Calculated properties

Crystal, Symmetry, System, Functional, Remark, Result
interstitial O in the subsurface region of the Mo/Si-terminated tetragonal MoSi₂(110) surface, -, "3 O adatoms per cell (5.6 nm⁻²), the most weakly bound one moved to its preferred subsurface site no deeper than 2.15 Å while the rest remain adsorbed", RPBE on rescaled rev-vdW-DF2 geometries, "the same calculation in rev-vdW-DF2 missed its lab check on pure metals; metastable, as a structure with another adatom moved lies lower", ΔE vs. O(ads) 1.91 eV
bare Co(0001), -, "C atom (bonded to 2 H, C and Ga; C-C 1.52 Å, C-Ga 2.00 Å) of intact adsorbed GaEt3, coverage 1.19 per nm²", PBEsol ΔSCF on r2SCAN+rVV10 geometries, "its lab check passed, but had no case like this; at best metastable, as a reacted form is lower", C 1s core-level binding energy relative to EF (calibrated against one experimental peak) 283.32 eV
hexagonal La₂O₃(0001) hydroxylated to 10.0 OH/nm², -, "reaction O-H* + O-AlMe2* → (O)2AlMe* + CH4 (later ligand exchange; following O-H* + AlMe3 → O-AlMe2* + CH4; the grafted Al is bonded to one O and one OH of the surface), A = 1.20 nm² per surface cell", ωB97M-V//r2SCAN+rVV10, r2SCAN+rVV10 missed its lab check on barriers; may be largely strain; other bonds change too, reaction barrier 1.27 eV; reverse reaction barrier relative to the adsorbed product state 1.20 eV
gas-phase protonolysis TS for Hf(OH)Cl₃ + H₂O → Hf(OH)₂Cl₂ + HCl, -, on the singlet surface, ωB97X-D3(BJ), -, Hf···Cl separation in the bond undergoing cleavage 2.78 Å; Mayer bond order (MBO) of the Hf–Cl bond being broken 0.38; H···O separation in the bond undergoing cleavage 1.42 Å; Mayer bond order (MBO) of the H–O bond being broken 0.20; r(Hf–O) for the bond being formed 2.04 Å; Mayer's bond order for the nascent hafnium-oxygen bond 0.80
B diffusion away from the bulk at the Si-terminated ZrSi₂(021) surface, -, "axes c < a < b, 1.6 B atoms/nm², from its most stable site 2.58 to 5.16 Å deep to that up to 2.58 Å deep", r2SCAN+rVV10 on rescaled rev-vdW-DF2 geometries, "not checked against measurements; metastable, as a structure with a displaced host atom lies lower; the saddle leads to a state with a displaced host atom", "energy barrier for the entire pathway, neglecting zero-point vibrational energy 0.68 eV"
bixbyite In2O3, Ia-3, "vacancy of In next to a vacancy of O, on the In site with 6 O neighbours at a mean 2.19 Å, net spin 1 μB at charge +2 and 0 μB at charge +1", DFT-HSE06, one charge is never the lowest (negative U); a lower electronic state was found; the host also self-traps holes; such energies were too low in their lab check, classical (Franck-Condon) emission energy for radiative hole capture at charge +1 0.21 eV
"thermal ALD of Ni2Al3 on Al-terminated Ni2Al3(10-11) from NiCp2, then Al(CH3)2Cl, then H2", -, "doses: 10 Pa for 2 s then 100 Pa for 10 s then 100 Pa for 10 s, with 5 s purges", a mean-field microkinetic model on optB88-vdW//rev-vdW-DF2 (worse than guessing on published processes), "this model missed its lab check; the model has no sink for the precursor's carbon, so any that stays limits growth; no growth of Ni2Al3, with solid C favoured; that may be false, as this functional puts deposition too far uphill", net Al GPC at 200 °C 0.00 atoms/nm²; net Ni GPC at 200 °C 0.00 atoms/nm²; net Al GPC at 300 °C 0.00 atoms/nm²; net Ni GPC at 300 °C 0.00 atoms/nm²
baddeleyite-type HfO₂, -, "Lu substituting for Hf neighboring the Cu interstitial, charge -2, atom: Lu with 7 O at 2.20 to 2.33 Å and 1 Cu at 2.60 Å, part of the defect", PBEsol ΔSCF on r2SCAN geometries, "such values missed their lab check, which had only other elements", Lu 4d core-level binding energy shift relative to substitutional Lu on the Hf site in charge state -1 -0.14 eV
amorphous Ga-Zn oxide (Ga:Zn = 1:1), -, "Zn atom (bonded to 4 O at 1.87 to 2.03 Å), defect-free, quenched sample 6", r2SCAN with semicore states, such values missed their lab check; a learned potential made the glass, ⁶⁷Zn NQCC (C_Q) -23.3 MHz
NTa, No. 189, "Be diffusion by exchange with a vacancy, substitutional on the Ta site, paired with V_Ta", DFT-r2SCAN, this method missed its lab check; may not be converged with the cell's size, activation energy of diffusion at a fixed vacancy concentration 4.31 eV
a-Ta₂O₅ with 4.7 OH/nm², -, "reaction O-H* + O-AlEt2* → (O)2AlEt* + C2H6 (later ligand exchange; following O-H* + AlEt3 → O-AlEt2* + C2H6; the grafted Al is bonded to one O and one OH of the surface), A = 1.27 nm² per surface cell", RPBE//r2SCAN+rVV10, not checked against measurements; one patch of a glass that a learned potential made, "reaction energy ΔEr to the isolated products -0.82 eV; reaction energy including product desorption, at the best site found -1.25 eV; pre-desorption reaction energy (to adsorbed products) -0.73 eV; ΔE_des of the gaseous product -0.09 eV"
the reaction Al(C2H5)3* → Al(C2H5)2* + C2H5* on Al/Rh-terminated RhAl(110) precovered with 3.0 PF3 per nm², -, 1.01 nm² cell, harmonic transition-state theory on optB88-vdW//rev-vdW-DF2, "the same calculation in rev-vdW-DF2 missed its lab check on clean surfaces' barriers; a bond is so stretched that an adsorbate may be little more than its pieces; the layer rearranges into a higher form than its reference, and a lower one may exist; an adsorbed state may be short-lived; it may split as it lands; may be too fast, as any rise to the separated fragments isn't counted", log10 of the rate constant of the forward reaction in s⁻¹ at 200 °C 9.8; log10 of the rate constant of the forward reaction in s⁻¹ at 300 °C 10.3; log10 of the rate constant of the forward reaction in s⁻¹ at 400 °C 10.6
a-InZnO (In:Zn = 2:1), -, "O atom (neighbours Zn at 1.95 Å (which has 4 O), Zn at 1.99 Å (4 O), In at 2.14 Å (5 O), In at 2.52 Å (6 O); 3.9 Å from the defect) at an O vacancy (charge +2; the missing O was bonded to 4 In; nearest metals In at 2.3 Å, In at 2.4 Å, In at 2.5 Å, In at 2.8 Å and Zn at 3.4 Å)", LAK on r2SCAN geometries, "such values missed their lab check; a learned potential made the glass; the sign means little, as η is near 1", ¹⁷O quadrupolar coupling constant C_Q 1.26 MHz; electric field gradient asymmetry parameter 0.88
NTi, No. 225, one C atom captured by the N monovacancy, RPBE on rescaled r2SCAN geometries, not checked against measurements, log10 of the vacancy-to-host-atom ratio at which half of the carbon is trapped at 100 °C -85.1; log10 of the vacancy-to-host-atom ratio at which half of the carbon is trapped at 400 °C -46.8; log10 of the vacancy-to-host-atom ratio at which half of the carbon is trapped at 800 °C -29.1
the gas-phase ligand exchange WO2Cl2 + AlH(CH3)2 → WH(O)2Cl + Al(CH3)2Cl, -, -, ωB97X-D3(BJ), -, entropy of reaction at 298 K and 1 bar 9.1 J/(mol K); zero-point vibrational energy contribution to the heat of reaction 3.5 kJ mol⁻¹
O₂Zr, No. 14, "monoclinic baddeleyite phase, a < b < c, β = 99°, sheared on the (011) plane in the [100] direction, other stresses relaxed to zero", DFT-r2SCAN, this method missed its lab check; the functionals may not fail in the same way; the crystal gives way abruptly, ideal shear strength (first maximum of the true stress) 11.6 GPa